Calculated properties

RhCu4 in I4/m, neutral Rh vacancy, 30-atom cell, Rh-rich; SevenNet-l3i5 (machine-learned potential); E_f: 1.0 eV
Al2Ga3Sr3 in P21/m, neutral Al vacancy defect (Vac_Al), 32-atom host supercell, chemical potentials taken from the elemental phases; PET-MAD-S 1.6 (machine-learned potential); E_f: 1.5 eV
As2Hf6Mn in P31m, neutral Hf vacancy defect (Vac_Hf) (14-fold site), 27-atom host supercell, chemical potentials taken from the elemental phases; DFT (r2SCAN) (remark: doubtful: it includes the strain energy of another functional's geometry); E_f: 2.2 eV
ZrPd12Bi3 in P4/mmm, neutral Bi vacancy (site 2 of 2), 32-atom cell, from the pure elements; r2SCAN+D3(BJ)-ATM (remark: doubtful: it includes the strain energy of another functional's geometry); E_f: 1.7 eV
NbRh5Si in P4/mmm, neutral Rh-on-Nb antisite defect (Rh_Nb), 28-atom host supercell, chemical potentials taken from the elemental phases; DFT-PBEsol; E_f: 2.8 eV
CuMg2Sc in P4mm, neutral Cu-on-Mg antisite defect (Cu_Mg) (12-fold site), 32-atom host supercell, chemical potentials taken from the elemental phases; DFT (LDA) (remark: doubtful: it includes the strain energy of another functional's geometry); E_f: 0.6 eV
HfZrC2 in P-3m1, neutral Zr interstitial, 36-atom cell, from the pure elements; r2SCAN+SOC (remark: doubtful: it includes the strain energy of another functional's geometry); E_f: 9.2 eV
BeSe (beryllium selenide) in P4/nmm, neutral Be vacancy defect (Vac_Be), 64-atom supercell, Se-rich conditions; HSE06+D3(BJ) (remark: doubtful: it includes the strain energy of another functional's geometry); E_f: 2.2 eV
LaNi4Zn2 in I4/mmm, neutral Ni-on-Zn antisite, 28-atom cell, from the pure elements; DFT (r2SCAN); E_f: 0.5 eV
CaSrTe4 in P4/nbm, neutral Ca-on-Te antisite defect (Ca_Te), 24-atom host supercell, chemical potentials taken from the elemental phases; DFT-PBEsol; E_f: -0.4 eV
As2Cu3K3 in R-3m, neutral K vacancy defect (Vac_K) (14-fold site), 32-atom host supercell, chemical potentials taken from the elemental phases; MS2 (remark: doubtful: it includes the strain energy of another functional's geometry); E_f: 1.7 eV
F8LiNaY2 in Cmcm, neutral F vacancy defect (Vac_F) (next to 2 Y), 24-atom host supercell, chemical potentials taken from the elemental phases; r2SCAN+D3(BJ); E_f: 6.9 eV
Ge3InLa2Pd4 in P-4m2, neutral Pd-on-Ge antisite defect (Pd_Ge) (4-fold site), 30-atom host supercell, chemical potentials taken from the elemental phases; DFT-PBEsol; E_f: 0.4 eV
C6Hf2NbTa3 in P-1, neutral Ta-on-Hf antisite defect (Ta_Hf), 24-atom host supercell, chemical potentials taken from the elemental phases; hybrid DFT (HSE06) (remark: doubtful: it includes the strain energy of another functional's geometry); E_f: 0.9 eV
AuNb2Ru2 in P4/mbm, neutral Ru-on-Nb antisite defect (Ru_Nb), 30-atom host supercell, chemical potentials taken from the elemental phases; PET-OMat-S (machine-learned potential); E_f: 1.2 eV
Ag15In4Sn in P4/mmm, neutral In vacancy (site 1 of 2), 40-atom cell, from the pure elements; DFT-PBEsol; E_f: 1.0 eV
Al3In2N8Sc3 in P3m1, neutral N vacancy defect (Vac_N) (next to 3 Al and 1 In), 48-atom host supercell, chemical potentials taken from the elemental phases; r2SCAN+rVV10; E_f: 4.4 eV
TaWSSe3 in P-3m1, neutral S vacancy, 36-atom cell, from the pure elements; MS-PBEl (remark: doubtful: it includes the strain energy of another functional's geometry); E_f: 3.4 eV
In5Sr in F-43m, neutral Sr-on-In antisite defect (Sr_In) (6-fold site), 24-atom supercell, In-rich conditions; DFT (LDA) (remark: doubtful: it includes the strain energy of another functional's geometry); E_f: 0.4 eV
C3Hf4Sb in P63/mmc, neutral H at an interstitial site (H_i), 48-atom host supercell, chemical potentials taken from the elemental phases; DFT (r2SCAN); E_f: 0.8 eV
Sn3Si5 in Pmm2, neutral Si-on-Sn antisite (site 1 of 3), 32-atom cell, Si-rich; hybrid DFT (HSE06) (remark: doubtful: it includes the strain energy of another functional's geometry); E_f: 0.3 eV
Al5Sb3Te3 in Pmm2, neutral Te-on-Sb antisite defect (Te_Sb) (site 2 of 2), 44-atom host supercell, chemical potentials taken from the elemental phases; DFT (r2SCAN) (remark: doubtful); E_f: 0.8 eV
Al3Cu2RhZr3 in P31m, neutral B at an interstitial site (B_i), 27-atom host supercell, chemical potentials taken from the elemental phases; r2SCAN+D3(BJ)-ATM; E_f: 0.7 eV
GaIrV6 in Pm-3, neutral vanadium vacancy defect (Va_V), 32-atom host supercell, chemical potentials taken from the elemental phases; PET-OMAD-S (machine-learned potential); E_f: 2.6 eV